DFT results

| crystal | symmetry | case | theory | density of states within about 0.4 eV of the Fermi level [states/eV per atom] |
|---|---|---|---|---|
| Al6Au4Rb | P-6m2 | in the RbAu4In6 lattice | vdW-DF | 0.349 |